pristine W(110), reaction Mo(MeCp)(CO)2(NO) → O* + C8H7MoNO2* (Mo(MeCp)(CO)2(NO) = dicarbonyl(methylcyclopentadienyl)(nitrosyl)molybdenum) at a full inhibitor layer of acetylacetone (enol) (bound by Hacac → C5H7O2* + ½ H2; 2.7 per nm²), 1.48 nm² supercell, gas pressure 10 Pa by transition-state theory on optB88-vdW//r2SCAN+rVV10 (remark: not checked against measurements; a spectator ligand has slipped on or left its metal; from a constrained structure, not a true saddle; the top may be a constrained point on the way into the layer; with estimated vibrations) => log10(net TOF / s⁻¹) at 150 °C, without competing reactions -8.3, log10(net TOF / s⁻¹) at 250 °C, without competing reactions -7.6, log10(net TOF / s⁻¹) at 350 °C, without competing reactions -7.4
gaseous VO(NH2)3⁻, doublet, anion of: triamidooxovanadium by ωB97X-D3(BJ) => minimum Hirshfeld spin population on a single amido ligand 0.01, maximum spin population on an individual amido ligand from Hirshfeld analysis 0.03
gas-phase reaction [Zn(NCO)2]2 → 2 Zn(NCO)2 by ωB97M(2)//PBE0-D3(BJ) (remark: not checked against measurements) => reaction enthalpy for dissociation at 298 K 119.8 kJ/mol
amorphous oxide of In and Zn in the atomic ratio 1:3, O atom (neighbours Zn at 1.97 Å (which has 4 O), Zn at 2.00 Å (4 O), Zn at 2.05 Å (4 O), Zn at 2.16 Å (4 O); 1.97 Å from the defect) at an O vacancy (charge +2; the missing O was bonded to 2 In and 2 Zn; nearest metals Zn at 1.8 Å, Zn at 2.4 Å, In at 2.6 Å, Zn at 2.6 Å and In at 2.7 Å), broadened by 1 eV, energy scale aligned to the experimental peak of ZnO by r2SCAN with half a core hole (remark: such values missed their lab check; a learned potential made the glass) => X-ray absorption onset E<sub>onset</sub> at the O K edge (0.25 Mb criterion) 531.22 eV, O K-edge XAS centroid (528–548 eV) 538.54 eV, E<sub>peak</sub> (O K-edge XAS, peak 1 of 4) 533.8 eV, absorption peak position E<sub>peak</sub> at the O K edge (peak 2 of 4) 535.9 eV, oxygen K-edge NEXAFS peak position (3rd peak out of 4) 542.1 eV, energy position of peak 4 of 4 in the O K-edge X-ray absorption near-edge structure 546.2 eV